Calculated properties

Q: What does r2SCAN+rVV10 give for CoBi₃ [P2₁/c, #14]?
A: The sizes of spin moments (with spin-orbit coupling, Co) is 0.72 μB.

Task: estimate the r2SCAN+U result for TlBe₂NpCl₈ [R3̄, #148].
Answer: sizes of spin moments (with spin-orbit coupling, Np) 3.59 μB and net spin moment (with spin-orbit coupling) 3.88 μB per formula unit

Task: estimate the r2SCAN+rVV10 result for CsTlNpSe₃ [P2₁/m, #11].
Answer: sizes of spin moments (with spin-orbit coupling, Np) 2.85 μB

Task: estimate the DFT-r2SCAN result for AuF₃ [R3̄c, #167].
Answer: sizes of spin moments (with spin-orbit coupling, Au) 0.50 μB

Task: estimate the DFT-r2SCAN result for Tl2NiNp3O12 [C2/m].
Answer: sizes of spin moments (with spin-orbit coupling, Ni) 1.59 μB and net spin moment (with spin-orbit coupling) 2.95 μB per formula unit

Q: What does r2SCAN+U give for RaSrMnAmO₆ [F4̄3m, #216]?
A: The sizes of spin moments (with spin-orbit coupling, Mn) is 2.75 μB and the sizes of spin moments (with spin-orbit coupling, Am) is 4.26 μB.

Task: estimate the r2SCAN+U result for Ni2GaSbO6 [R3].
Answer: sizes of spin moments (with spin-orbit coupling, Ni) 1.68 μB

Task: estimate the DFT-r2SCAN result for Li₃Pa₂PuSe₆ [C2/m, #12].
Answer: sizes of spin moments (with spin-orbit coupling, Pa) 1.09 μB and sizes of spin moments (with spin-orbit coupling, Pu) 4.91 μB

Q: What does r2SCAN+rVV10 give for Cs₂Y₂USe₆ [C2/m, #12]?
A: The sizes of spin moments (with spin-orbit coupling, U) is 1.86 μB.

Task: estimate the DFT-r2SCAN result for RbTlAgF₆ [C2, #5].
Answer: sizes of spin moments (with spin-orbit coupling, Ag) 0.58 μB and net spin moment (with spin-orbit coupling) 0.99 μB per formula unit

Task: estimate the r2SCAN+rVV10 result for HgPuH₂Cl₈ [P1̄, #2].
Answer: sizes of spin moments (with spin-orbit coupling, Pu) 3.66 μB and net spin moment (with spin-orbit coupling) 3.85 μB per formula unit

Q: What does DFT-r2SCAN give for Cr₅Te₆Se₂ [C2/m, #12]?
A: The sizes of spin moments (with spin-orbit coupling, Te) is 0.20 μB, the sizes of spin moments (with spin-orbit coupling, Se) is 0.18 μB and the net spin moment (with spin-orbit coupling) is 14.53 μB per formula unit.

Q: What does r2SCAN+rVV10 give for Ce₂TeS₂ [P3̄m1, #164]?
A: The sizes of spin moments (with spin-orbit coupling, Ce) is 0.98 μB.

Task: estimate the r2SCAN+rVV10 result for CaLa₂I₆ [C2/m, #12].
Answer: sizes of spin moments (with spin-orbit coupling, La) 0.41 μB

Q: What does DFT-r2SCAN give for Sr₂BeUS₅ [Cmc2₁, #36]?
A: The sizes of spin moments (with spin-orbit coupling, U) is 1.74 μB.

Q: What does r2SCAN+U give for LiTlPuCl₅ [C2/c, #15]?
A: The sizes of spin moments (with spin-orbit coupling, Pu) is 4.56 μB and the net spin moment (with spin-orbit coupling) is 4.86 μB per formula unit.

Q: What does DFT-r2SCAN give for Ta₄Co₄Ir₅ [I4/m, #87]?
A: The sizes of spin moments (with spin-orbit coupling, Co) is 1.71 μB and the net spin moment (with spin-orbit coupling) is 6.21 μB per formula unit.

Q: What does r2SCAN+rVV10 give for Ni₃Au₃Te₈ [R3̄m, #166]?
A: The sizes of spin moments (with spin-orbit coupling, Ni) is 0.18 μB.

Task: estimate the DFT-r2SCAN result for Zr2V2SnSi [P4mm].
Answer: sizes of spin moments (with spin-orbit coupling, V) 1.19 μB

Task: estimate the DFT-r2SCAN result for Ti₄CoIr [P4/mmm, #123].
Answer: sizes of spin moments (with spin-orbit coupling, Co) 1.24 μB

Q: What does r2SCAN+rVV10 give for rock-salt MnTe [Fm3̄m, #225]?
A: The sizes of spin moments (with spin-orbit coupling, Mn) is 4.38 μB.

Q: What does r2SCAN+rVV10 give for Na₂AcPaSe₄ [P2/m, #10]?
A: The sizes of spin moments (with spin-orbit coupling, Pa) is 1.30 μB.

Task: estimate the DFT-r2SCAN result for MoPt₉Al₂ [P4/mmm, #123].
Answer: sizes of spin moments (with spin-orbit coupling, Mo) 0.65 μB

Task: estimate the DFT-r2SCAN result for UCr₂Si₂ [I4/mmm, #139].
Answer: sizes of spin moments (with spin-orbit coupling, U) 2.04 μB, sizes of spin moments (with spin-orbit coupling, Cr) 2.78 μB and net spin moment (with spin-orbit coupling) 2.24 μB per formula unit